Simulation summary

r2SCAN gives ZnAgSr3 [P2_1/m] an E_form of -0.18 eV atom⁻¹.